Calculated properties

Calculations on In$_2$GaP$_3$ (Imm2, No. 44) (under +2.25% shear between [010] and [001]) with DFT-PBEsol (remark: without LO-TO splitting) yield a top optical phonon of 362 cm-1.